Simulation summary

r2SCAN+rVV10 run on Ag1 At1 In2 Po3 in #8 finished: nearest neighbours (Ag–Po) = 2.79 Å, nearest neighbours (In–Po) = 2.87 Å, nearest neighbours (In–At) = 2.89 Å
r2SCAN+rVV10 run on Bi2 K3 S6 Y1 in #12 finished: nearest neighbours (Y–S) = 2.77 Å, nearest neighbours (Bi–S) = 2.84 Å, nearest neighbours (K–S) = 3.15 Å
r2SCAN meta-GGA run on YPdPtSi2 in P4/nmm finished: nearest neighbours (Pt–Si) = 2.39 Å, nearest neighbours (Pd–Si) = 2.47 Å, nearest neighbours (Y–Si) = 3.17 Å
r2SCAN meta-GGA run on Ca2 Sr1 in #129 finished: nearest neighbours (Ca–Ca) = 3.89 Å, nearest neighbours (Sr–Sr) = 4.08 Å
r2SCAN meta-GGA run on Ca3 Ni1 P2 in #62 finished: nearest neighbours (Ni–P) = 2.36 Å, nearest neighbours (Ca–Ni) = 2.81 Å, nearest neighbours (Ca–P) = 2.87 Å
r2SCAN meta-GGA run on Ba2CaCu2 in P4/mbm finished: nearest neighbours (Cu–Cu) = 2.51 Å, nearest neighbours (Ba–Cu) = 3.38 Å, nearest neighbours (Ca–Cu) = 3.46 Å
r2SCAN meta-GGA run on Cs2 Sb1 Tl3 in #15 finished: nearest neighbours (Tl–Sb) = 3.08 Å, nearest neighbours (Cs–Tl) = 3.92 Å
r2SCAN+rVV10 run on ordered Rb₀.₅K₀.₅RuS₂ in #5 finished: nearest neighbours (Ru–S) = 2.25 Å, nearest neighbours (K–S) = 3.33 Å, nearest neighbours (Rb–S) = 3.33 Å
r2SCAN meta-GGA run on Ca1 Ga1 In2 in #123 finished: nearest neighbours (Ca–Ga) = 3.20 Å, nearest neighbours (In–In) = 3.20 Å
r2SCAN meta-GGA run on Ce1 Cu1 Pb1 Se4 in #11 finished: nearest neighbours (Cu–Se) = 2.37 Å, nearest neighbours (Pb–Se) = 2.91 Å, nearest neighbours (Ce–Se) = 2.95 Å
r2SCAN meta-GGA run on Ca2Au2Sn in C2/c finished: nearest neighbours (Au–Au) = 2.73 Å, nearest neighbours (Au–Sn) = 2.81 Å, nearest neighbours (Ca–Au) = 3.09 Å
r2SCAN meta-GGA run on La1 O3 Sb1 in #160 finished: nearest neighbours (Sb–O) = 1.97 Å, nearest neighbours (La–O) = 2.34 Å
r2SCAN meta-GGA run on BaLa2IrO6(O2) in P2/m finished: nearest neighbours (O–O) = 1.46 Å, nearest neighbours (Ir–O) = 1.93 Å, nearest neighbours (La–O) = 2.49 Å, nearest neighbours (Ba–O) = 2.77 Å
r2SCAN meta-GGA run on Ba1 In1 Pd1 Sn1 in #160 finished: nearest neighbours (Pd–In) = 2.76 Å, nearest neighbours (Pd–Sn) = 2.83 Å, nearest neighbours (Ba–Pd) = 3.33 Å
r2SCAN meta-GGA run on Pd1 Sc8 Zn2 in #12 finished: nearest neighbours (Sc–Zn) = 2.67 Å, nearest neighbours (Sc–Pd) = 2.74 Å
r2SCAN+rVV10 run on Bi3 Cl7 Po1 in #156 finished: nearest neighbours (Bi–Cl) = 2.73 Å, nearest neighbours (Bi–Po) = 3.08 Å